DFT results

Q: What does harmonic transition-state theory on optB88-vdW//rev-vdW-DF2 give for the reaction Al(CH3)2* + CuCl* → Al(CH3)2Cl* + Cu* on Cu(111) (remark: the same calculation in rev-vdW-DF2 missed its lab check on barriers; the path may rise further; only an estimate, as no saddle converged)?
A: The log10(k$_{rev}$/s⁻¹) at 300 °C, per site at unit coverages is 12.3.

Task: estimate the PBEsol on rescaled r2SCAN geometries result for O trapped at a vacancy of Ta in trigonal Ta$_2$N (space group P-31m) (O coordinated by 5 Ta and 2 N) (remark: not checked against measurements).
Answer: binding energy of interstitial oxygen to the vacancy excluding ZPE (positive for attraction) 1.49 eV and E$_b$(O–vacancy) for interstitial O (positive = bound, incl. r²SCAN ZPE) 1.49 eV

Task: estimate the PBEsol on r2SCAN+rVV10 geometries result for a slab model of the orthorhombic Pca21 HfO$_2$ (011) surface (free-standing, 4 cation layers) (polar axis [001], adsorbed species: OH⁻ (positive face) and H⁺ (negative face), 1 each per 37 Å²) (remark: not checked against measurements).
Answer: surface energy γ (mean of both faces, relative to the crystal and free H2O at 0 K) 1.04 J m-2, relative energy ΔE taking the bulk m-phase (P21/c) and isolated H$_2$O at 0 K as zero 665.0 meV per cation, relative energy of the parent bulk polymorph, referenced to bulk monoclinic P21/c 60.0 meV per cation and H$_2$O uptake energy of the bare film, normalised to the number of charge pairs placed on its faces (negative if favourable) -3.259 eV

Task: estimate the hybrid DFT (HSE06) result for Fe on Zr's site in monoclinic ZrO2 (space group P21/c) (charge -1, spin 5/2, about C1 symmetry, nucleus: O with 3 Zr at 2.13 to 2.24 Å and 1 Fe at 2.17 Å, 2.17 Å from the atom with the most spin).
Answer: isotropic hyperfine parameter a for ¹⁷O -7.99 MHz, b(¹⁷O) in A∥ = a + 2b -2.56 MHz, ¹⁷O quadrupole coupling constant -0.96 MHz, EFG asymmetry parameter η 0.32, N↑ − N↓ in the atom's Voronoi cell 0.076 electrons and local s-channel spin population (PAW-sphere projection) 0.005 electrons

Task: estimate the ωB97M-V/SMD//B3LYP-D4 result for Si–H bond cleavage in the silicon cluster model SiH(SiH$_3$)$_2$-H by OH⁻ in aqueous solution (no further explicit waters, etchant at 1 mol/L, associative path) (remark: this method missed its lab check; with so few waters the separated reactants lie too high, so the etchant seems too reactive).
Answer: activation free energy at 25 °C (largest rise from the reactants or any earlier minimum) 40.6 kJ mol⁻¹ and base-10 logarithm of the per-bond Eyring rate in s⁻¹ at 25 °C and an etchant concentration of 1 mol L⁻¹ 5.7

Task: estimate the DFT-LDA result for HfO$_2$:Ce (Pca2₁, Ce on 12.5% of cation sites) (zero stress, single Hf$_{28}$Ce$_4$O$_{64}$ SQS, single domain, axis 1 ∥ long axis, axis 3 ∥ P (fluorite reference)) (remark: not checked against measurements).
Answer: elastic tensor component C$_{44}$ 89 GPa, elastic tensor component C$_{55}$ 89 GPa and elastic tensor component C$_{66}$ 126 GPa

Q: What does ωB97M-V//PBE0-D3(BJ) give for gaseous FeI (remark: a ground state's spin is unsure)?
A: The electronic ground-state spin multiplicity is 4.

Q: What does r2SCAN+rVV10 on rescaled r2SCAN geometries give for Ar trapped at a vacancy of Sc in cubic ScAl$_3$ (space group Pm-3m) (12-fold Al-coordinated Ar, E$_f$(V_Sc) included, relative to Ar(g) and removed Sc in its elemental phase) (remark: not checked against measurements)?
A: The solution energy without ZPE correction is 6.41 eV and the impurity solution energy after r2SCAN zero-point correction is 6.45 eV.